Compound	Symmetry	Theory	Remark	Effective mass of electrons [m0]
ordered AlP0.25As0.75	Amm2, orthorhombic	optB88-vdW	-	0.31
InAl2PAs2	Cm, monoclinic	revTPSS	-	0.32
SrAg2O2	I41/amd, tetragonal	BEEF-vdW	-	0.78
NaAlSTe	I212121, orthorhombic	r²SCAN	-	0.30
YGaN2	P2/m, monoclinic	PBEsol	-	0.15
Ba2RhVO6	Fm-3m, cubic	PBEsol	doubtful: the gap is so narrow that the bands may be inverted	0.32
ordered BeZn1.5Cd0.5SeSTe	P1, triclinic	r²SCAN	-	0.18
Zr3S5Te	P31m	r²SCAN+rVV10	-	0.65